DFT results

ordered GeS0.25Se0.5Te0.25 (Pm), uniaxial strain ∥ [010]: -3%, transverse dimensions constant by rev-vdW-DF2 => E_strain 6.401 meV/atom, uniaxial stress (+ tensile, − compressive) -2.795 GPa
La4PbSb2 (I-42d), +1.6% isotropic strain within the (001) plane by SevenNet-0 (machine-learned potential) => E_strain 4.339 meV/atom, average in-plane stress (tensile positive) 1.259 GPa
BaPbTi2O6 (Pmm2), -2% uniaxial strain along [001] by GGA-PBEsol => E_strain 1.108 meV/atom, uniaxial stress (+ tensile, − compressive) -1.401 GPa
LaFe2P2 (I4/mmm), +0.8% biaxial strain in the (001) plane by MACE-MPA-0 (machine-learned potential) => E_strain 1.389 meV/atom, average in-plane stress (tensile positive) 1.792 GPa
ordered In0.5Al0.5YN2 (P-4m2), under uniaxial strain of -1% in the [100] direction by SevenNet-l3i5+D3(BJ) (machine-learned potential) => E_strain 0.338 meV/atom, uniaxial stress (+ tensile, − compressive) -0.724 GPa
Ag2NiSn (Pm), +2.25% equibiaxial strain in (001), other strain components zero by PET-OMat-S (machine-learned potential) => E_strain 9.596 meV/atom, average in-plane stress (tensile positive) 3.691 GPa
SiO2 (Imma), +1.6% isotropic strain within the (100) plane by Tersoff (force field) => E_strain 3.718 meV/atom, average in-plane stress (tensile positive) 1.894 GPa
SiSn (P3m1), -2% biaxial strain in the (11-20) plane by MACE-MPA-0 (machine-learned potential) => E_strain 6.501 meV/atom, average in-plane stress (tensile positive) -1.917 GPa